Crystal & Space group & System & Theory & Remark & Result \\
\hline
orthorhombic La3 Pt4 Zn4 & Immm, No. 71 & structure optimized with r2SCAN, axes chosen so that c > b > a & PBEsol + Boltzmann transport with a constant relaxation time & the same calculation in r2SCAN missed its lab check on Hall coefficients for a constant mean free path; the mean Hall coefficient's sign depends on the scattering that is assumed; so anisotropic that a polycrystal's value can lie far from the mean & low-field Hall coefficient R0 for H ∥ a at T = 295 K 5.84 ×10⁻¹⁰ m³/C; 295 K ordinary Hall coeff. (low field, B along b, − for electrons, + for holes) -0.377 ×10⁻¹⁰ m³/C; ordinary weak-field Hall coefficient at 295 K with the field along the c axis (negative for electron-like carriers) -0.044 ×10⁻¹⁰ m³/C; ordinary Hall coefficient R0 in the weak-field limit at 295 K, averaged over directions (negative for electron-like carriers) 1.80 ×10⁻¹⁰ m³/C \\
Cu & Fm-3m & Li on Cu's site & r2SCAN & the same calculation in PBEsol missed its lab check & principal value of the isotropic elastic dipole tensor, P (positive = expansive) 0.4 eV \\
NiAl & Pm-3m & Pt on Al's site at the antiphase boundary on (110), with a shift of 1/2[1-11], after sliding sideways from the ideal structure & RPBE on r2SCAN geometries & not checked against measurements; the reference site may not be converged & segregation energy at the site closest to the fault plane (negative = bound) -0.272 eV \\
cubic BN & - & B_{i}, charge +2, spin 1/2, about C3v symmetry, nucleus: N with 4 B at 1.50 to 1.59 Å, 2.49 Å from the atom with the most spin, mean of 3 alike & r2SCAN on HSE06 geometries & this charge is never the stable one & ¹⁴N nuclear quadrupole coupling constant 0.46 MHz; net unpaired spin inside the atomic Voronoi polyhedron 0.023 electrons \\